First-principles data

monoclinic SnGe2O6 (space group C2, #5), in the SnSi2O6 lattice; GGA-PBEsol; electron effective mass m*: 0.37 m₀
cubic SnAlMo6 (space group Pm-3, #200); SCAN (remark: doubtful: it includes the strain energy of another functional's geometry); ΔHf: -0.10 eV/atom
ordered AsSeBr0.25Cl0.25I0.5, two-dimensional structure, uniaxial ε = +2.25% along the shortest lattice translation; GGA-PBEsol (remark: doubtful: the k-points may have missed a band edge, or a crossing of bands); electron effective mass m*: 0.23 m₀
tetragonal CuRhTi2 (space group P4/mmm, #123); r²SCAN; computed Eg: 0.00 eV